HISS run on 4H-silicon carbide, F on the C site, at the h site of C, total magnetic moment 1 μ_B for q = 0 and 0 μ_B for q = -1, metastable configuration for q = 0 finished: mass-weighted lattice relaxation ΔQ between the 0 and -1 charge states = 1.11 amu^½ Å, largest atom displacement on changing charge state, 0/-1 = 0.14 Å
HSE06 run on cubic Y2O3 [Ia-3], vacancy of O, net spin 1 μB at charge +1 and 0 μB at charge 0 finished: mass-weighted lattice relaxation ΔQ between the +1 and 0 charge states = 1.74 amu^½ Å, largest atom displacement on changing charge state, +1/0 = 0.08 Å
DD-r²SCAN run on wurtzite GaN [P63mc], vacancy of Ga next to a vacancy of N, net spin 1 μB at charge -1 and 0 μB at charge -2 finished: mass-weighted lattice relaxation ΔQ between the -1 and -2 charge states = 1.71 amu^½ Å, largest atom displacement on changing charge state, -1/-2 = 0.11 Å
HISS run on alpha-quartz silicon dioxide [P3221], O vacancy defect, total magnetization (μB): 1 for q = +1, 0 for q = 0, metastable minimum for q = 0 (remark: one charge is never the lowest (negative U)) finished: mass-weighted lattice relaxation ΔQ between the +1 and 0 charge states = 2.38 amu^½ Å, largest atom displacement on changing charge state, +1/0 = 0.34 Å
r²SCAN run on zircon-type hafnium orthosilicate, Hf vacancy defect, total magnetization (μB): 2 for q = +2, 1 for q = +1, metastable minimum for q = +1 (remark: one charge would lose its carrier to a band) finished: mass-weighted lattice relaxation ΔQ between the +2 and +1 charge states = 2.32 amu^½ Å, largest atom displacement on changing charge state, +2/+1 = 0.13 Å
HSE06 run on Si2N2O [Cmc21], vacancy of Si, net spin 1 μB at charge +1 and 0 μB at charge 0 finished: mass-weighted lattice relaxation ΔQ between the +1 and 0 charge states = 1.90 amu^½ Å, largest atom displacement on changing charge state, +1/0 = 0.30 Å
HISS run on gallium(III) phosphide, defect pair of O on the P site and Zn on the Ga site, total spin moment of 0 μB in the 0 charge state and 1 μB in the -1 charge state (remark: one charge is never the lowest (negative U)) finished: mass-weighted lattice relaxation ΔQ between the 0 and -1 charge states = 7.74 amu^½ Å, largest atom displacement on changing charge state, 0/-1 = 0.79 Å
HSE06 run on interstitial H near the interface of SiO2 on Si(001) under 1.5% biaxial compression, distance to interface 1 = 5.7 Å, in a-SiO2, CN(O) = 1 at q = +1, CN(Si) = 1 at q = -1 (remark: one site in one model; this method missed its lab check; includes rebonding) finished: 1D configuration coordinate offset ΔQ, charge states +1/-1 = 6.2 amu^½ Å
HSE06 run on interstitial O near the interface of amorphous Al2O3 on amorphous InGaZn4O7, 5.4 Å into the amorphous Al2O3 from interface 2, bonded to 1 O at charge +2, bonded to 4 Al at charge -2 (remark: one site in one model; the glass itself may hold the carrier; the defect moves or rebonds away from this site; not converged with the cell's size; its depth differs with its charge; this method missed its lab check; includes rebonding) finished: 1D configuration coordinate offset ΔQ, charge states 0/-2 = 21.8 amu^½ Å
r²SCAN run on zinc-blende SiGe [F-43m], Cd on the Si site, alloy with ordered site occupancy, spin-only moment 2 μ_B at charge state 0, 1 μ_B at charge state -1 (remark: the spin is unsure; less sure for a partly filled level) finished: mass-weighted lattice relaxation ΔQ between the 0 and -1 charge states = 0.95 amu^½ Å, largest atom displacement on changing charge state, 0/-1 = 0.04 Å
DD-r²SCAN run on IGZO [P2/m], defect pair of Al on the Zn site and an O vacancy defect, cation-ordered structure, O site coordinated by 2 Ga + 2 Zn, average distance 2.03 Å, total magnetic moment 1 μB for q = +2 and 0 μB for q = +1, metastable configuration for q = +2 (remark: one charge is never the lowest (negative U); the pair isn't bound at some charges) finished: mass-weighted lattice relaxation ΔQ between the +2 and +1 charge states = 5.11 amu^½ Å, largest atom displacement on changing charge state, +2/+1 = 0.28 Å
HSE06 run on β-silicon nitride [P63/m], Si self-interstitial, total magnetization (μB): 1 for q = +3, 0 for q = +2, metastable minimum for q = +2 finished: mass-weighted lattice relaxation ΔQ between the +3 and +2 charge states = 1.94 amu^½ Å, largest atom displacement on changing charge state, +3/+2 = 0.28 Å
HSE06 run on sapphire (aluminium oxide), interstitial C, total magnetization (μB): 0 for q = +2, 1 for q = +1, metastable minimum for q = +2 (remark: the same atoms are lower as another defect; one charge is never the lowest (negative U)) finished: mass-weighted lattice relaxation ΔQ between the +2 and +1 charge states = 3.35 amu^½ Å, largest atom displacement on changing charge state, +2/+1 = 0.54 Å
DD-r²SCAN run on baddeleyite (zirconium oxide), interstitial H, total spin moment of 0 μB in the +1 charge state and 1 μB in the 0 charge state (remark: one charge is never the lowest (negative U)) finished: mass-weighted lattice relaxation ΔQ between the +1 and 0 charge states = 1.72 amu^½ Å, largest atom displacement on changing charge state, +1/0 = 0.19 Å
HSE06 run on monoclinic HfO2 [P21/c], F on O's site next to a vacancy of O, on the O site with 4 Hf neighbours at a mean 2.20 Å and the O site with 3 Hf neighbours at a mean 2.08 Å, net spin 0 μB at charge -1 and 1 μB at charge -2 finished: mass-weighted lattice relaxation ΔQ between the -1 and -2 charge states = 2.50 amu^½ Å, largest atom displacement on changing charge state, -1/-2 = 0.17 Å
HSE06 run on an O vacancy near the interface of Si4O5N2 on Si(001), 4.3 Å into the amorphous Si4O5N2 from interface 1, at a site bonded to 2 Si (remark: one site in one model; one charge is only metastable; this method missed its lab check; includes rebonding) finished: 1D configuration coordinate offset ΔQ, charge states +2/0 = 11.2 amu^½ Å
HSE06 run on bixbyite indium sesquioxide [Ia-3], P on the O site, total spin moment of 1 μB in the +4 charge state and 0 μB in the +3 charge state (remark: it has rearranged away from the named sites; one charge is never the lowest (negative U)) finished: mass-weighted lattice relaxation ΔQ between the +4 and +3 charge states = 8.21 amu^½ Å, largest atom displacement on changing charge state, +4/+3 = 0.69 Å
HSE06 run on a-HfO2/a-InGa3Zn2O8 interface with a nearby oxygen vacancy, d = 2.6 Å from interface 2 into a-InGa3Zn2O8, first shell 1 Ga / 1 In / 1 Zn (remark: one site in one model; one charge is only metastable; the glass itself may hold the carrier; not converged with the cell's size; a lower structure may be missing; this method missed its lab check; includes rebonding) finished: 1D configuration coordinate offset ΔQ, charge states +2/0 = 21.2 amu^½ Å
HSE06 run on a-Hf0.5Zr0.5O2/a-SiO2 interface with a nearby oxygen vacancy, layer: amorphous SiO2, distance from interface 1: 3.1 Å, bonded atoms: 2 Si (remark: one site in one model; a metastable level; a nearby site is lower; a lower state of another sort isn't counted; this method missed its lab check; includes rebonding) finished: 1D configuration coordinate offset ΔQ, charge states +1/0 = 19.8 amu^½ Å
HSE06+D3(BJ) run on interstitial H near the interface of h-BN on monolayer MoS2, 0.5 Å into the h-BN from interface 1, bonded to 1 N at charge +1, bonded to 1 S at charge -1 (remark: one site in one model; includes a wider rearrangement of the stack; not converged with the cell's size; this method missed its lab check; includes rebonding) finished: 1D configuration coordinate offset ΔQ, charge states +1/-1 = 85.1 amu^½ Å
HSE06 run on a-HfO2/a-In3GaZn2O8 interface with a nearby oxygen vacancy, d = 1.6 Å from interface 2 into a-In3GaZn2O8, first shell 1 Hf / 2 In / 1 Zn (remark: one site in one model; one charge is only metastable; the glass itself may hold the carrier; includes a wider rearrangement of the stack; a lower structure may be missing; this method missed its lab check; includes rebonding) finished: 1D configuration coordinate offset ΔQ, charge states +2/0 = 15.0 amu^½ Å
HSE06 run on near-interfacial H_i defect in an a-ZrO2/a-Al2O3 stack, distance to interface 1 = 2.2 Å, in a-Al2O3, CN(O) = 1 at q = +1, CN(Al) = 1 at q = -1 (remark: one site in one model; this method missed its lab check; includes rebonding) finished: 1D configuration coordinate offset ΔQ, charge states +1/-1 = 17.5 amu^½ Å
r²SCAN run on beta-gallia, Ni on the Ga site, 6-fold O-coordinated Ga site, mean distance 2.00 Å, total magnetic moment 0 μB for q = +1 and 1 μB for q = 0 finished: mass-weighted lattice relaxation ΔQ between the +1 and 0 charge states = 1.60 amu^½ Å, largest atom displacement on changing charge state, +1/0 = 0.16 Å
DD-r²SCAN run on aluminum nitride, defect pair of Be on the Al site and an Al vacancy defect, total spin moment of 1 μB in the -1 charge state and 0 μB in the -2 charge state (remark: the spin is unsure; may be a broken-symmetry spin state; the pair isn't bound at some charges) finished: mass-weighted lattice relaxation ΔQ between the -1 and -2 charge states = 1.07 amu^½ Å, largest atom displacement on changing charge state, -1/-2 = 0.10 Å
HISS run on zinc(II) oxide, Pd on the Zn site, total spin moment of 2 μB in the +2 charge state and 3 μB in the +1 charge state finished: mass-weighted lattice relaxation ΔQ between the +2 and +1 charge states = 7.09 amu^½ Å, largest atom displacement on changing charge state, +2/+1 = 0.91 Å
HSE06 run on interstitial H near the GeO2/Ge(001) interface, depth 6.3 Å in Ge (interface 1), bonded to 2 Ge in charge state +1 and to 1 Ge in charge state -1 (remark: one site in one model; its depth differs with its charge; this method missed its lab check; includes rebonding) finished: 1D configuration coordinate offset ΔQ, charge states +1/-1 = 9.2 amu^½ Å
HISS run on silicon, interstitial Y, total spin moment of 1 μB in the +2 charge state and 2 μB in the +1 charge state (remark: the spin is unsure) finished: mass-weighted lattice relaxation ΔQ between the +2 and +1 charge states = 0.88 amu^½ Å, largest atom displacement on changing charge state, +2/+1 = 0.06 Å